formula, case, theory, remark, result
HCOOH on fluorinated wurtzite ZnO(10-10) with 11.9 F/nm², "coverage 0.75 per nm², reacted: split into CHO2 (on Zn) and H (on O), 1 O-H bond opened", RPBE-D3//r²SCAN+rVV10, "not checked against measurements; the surface is metastable, as it has a lower form; other products may be lower", reactive adsorption energy from the gas (negative if exothermic) -0.68 eV
InGaZnO4 in the amorphous state, "O atom (bonded to 1 Ga and 2 Zn; to 1 Ga and 3 Zn without the defect; 2.64 Å from the defect) at an O vacancy holding one H (charge +1; as H on metal; the missing O was bonded to 1 In, 1 Ga and 1 Zn; nearest metals Ga at 1.8 Å, Zn at 2.1 Å, In at 2.4 Å, Zn at 3.0 Å and Ga at 3.5 Å)", r2SCAN meta-GGA, such values missed their lab check; a learned potential made the glass; includes a lasting rearrangement of the glass, quadrupole coupling C_Q of ¹⁷O 3.79 MHz; field-gradient asymmetry η 0.46